Computed values

At the ωB97M-V/SMD//B3LYP-D4 level, the second transition state in the aqueous cleavage of the Ge-O bond of Ge(OH)3-OSiH3 (a cluster model of SiGe's oxide) by F⁻ (no further explicit waters, etchant at 1 mol/L, associative path; at this point: Ge-O breaks) shows a Ge-O WBO (bond to leaving group) of 0.07, a central Ge atomic charge (IAO) of 1.82 e and an IAO charge on the leaving O of -1.12 e. According to ωB97M-V/SMD//B3LYP-D4, the second intermediate in the aqueous cleavage of the Ge-O bond of GeF3-OSi(OH)3 (a cluster model of a silicate of Ge) by HF with H3O⁺ (3 further explicit waters, etchant at 1 mol/L, its parts already together, associative path; at this point: adduct) has a Ge-O WBO (bond to leaving group) of 0.61, a central Ge atomic charge (IAO) of 1.87 e and an IAO charge on the leaving O of -0.99 e. At the ωB97M-V/SMD//B3LYP-D4 level, intermediate no. 3 in the aqueous HCl reaction that cleaves the Ge-O bond of Ge(OH)-OGeOH, a GeO cluster model (3 further explicit waters, etchant at 1 mol/L, its parts already together, associative path; at this point: adduct) shows a Ge-O WBO (bond to leaving group) of 0.49, a central Ge atomic charge (IAO) of 0.91 e and an IAO charge on the leaving O of -0.76 e.